Calculated properties

## a-SiO2 (4.1 OH/nm²), band of the Si-O stretch of OH bonded to Si (mixed with the motion of the slab's own bonds; bend of OH bonded to Si; the higher in wavenumber of 2 such; 3 modes per cell) at the reacting site after the step O-H* + O-MoCl4* → (O)2MoCl3* + HCl (earlier: MoCl5 binds at O-H and loses Cl as HCl), 1.5 nm² cell
r2SCAN+rVV10 results
remark: such values missed their lab check in r2SCAN+rVV10; one small patch, and a learned potential made the glass; the product may have lower forms
harmonic band position averaged over modes with intensities as weights: 979 cm^-1
ν̃_harm with H replaced by ²H: 924 cm^-1